ordered Hf$_{0.5}$Zr$_{0.5}$SeTe in P3m1, V$_{Zr}^{×}$, 24-atom cell, from the pure elements | PET-MAD-S 1.6 (machine-learned potential) (remark: doubtful: it includes the strain energy of another functional's geometry) | E$_{form}$ 5.27 eV